rutile GeO2 in P42/mnm, Mn on Ge's site, charge -1, spin 2, about D2h symmetry, nucleus: Ge with 6 O at 1.81 to 1.92 Å, 3.45 Å from the atom with the most spin, mean of 4 alike
functional: HSE06 hybrid DFT
e²qQ/h of ⁷³Ge: 34.4 MHz
asymmetry parameter η: 0.46
integrated spin magnetization in the atom's Voronoi volume: 0.004 electrons
site-projected net spin of s character (PAW sphere): 0.002 electrons
local p-channel spin population (PAW-sphere projection): 0.002 electrons
atomic d spin population ρd (PAW sphere): 0.001 electrons